First-principles data

[DFT (r2SCAN)] potassium hafnium tantalum telluride KHf10Ta20Te10 (I4/m): bulk modulus = 33 GPa
[DFT (r2SCAN)] In2WN4 (Cmcm): magnetic moment = 0.00 μB/atom
[hybrid DFT (HSE06)] GdRuO4 (P-1): theoretical band gap = 1.86 eV
[DFT (r2SCAN)] iron beryllium boride Fe2Be15B2 (R-3m): shear modulus = 157 GPa, Young's modulus = 355 GPa
[r²SCAN+U+rVV10] VO(NO3)2 (P4/ncc): volume = 12.9 Å³/atom
[DFT (r2SCAN)] ruthenium boride Ru2B3 (P6_3/mmc), (10-10) slab: work function = 5.02 eV
[r²SCAN+rVV10] sodium zirconium iodide Na2ZrI6 (P-31m): magnetic moment = 0.00 μB/atom
[hybrid DFT (HSE06)] nickel fluoride (Pbcn): theoretical least direct gap = 6.18 eV [experiment: NiF2 (P42/mnm): band gap 9.0 eV]